Computed values

Substitutional Ga on the Al site complexed with substitutional Ti on the Al site in aluminium nitride (AlN) (charge 0, spin 1/2, about C1 symmetry, nucleus: Al with 4 N at 1.88 to 1.90 Å, 3.03 Å from the atom with the most spin) was studied in PBEsol on HSE06 geometries (remark: the isotropic part lacks core polarization), where its ²⁷Al isotropic hyperfine coupling constant equals 26.5 MHz and its ²⁷Al anisotropic hyperfine constant b (A∥ = a + 2b) equals 0.70 MHz.
Within r2SCAN on HSE06 geometries, substitutional Mg on the Al site complexed with substitutional Y on the Al site in α-aluminum(III) oxide (R-3c, rhombohedral) (charge 0, spin 1/2, about C1 symmetry, nucleus: Al with 6 O at 1.80 to 1.99 Å, 1.97 Å from the atom with the most spin) (remark: the isotropic part lacks core polarization) is found to have a ²⁷Al isotropic hyperfine coupling constant of -13.7 MHz and a ²⁷Al anisotropic hyperfine constant b (A∥ = a + 2b) of -0.50 MHz.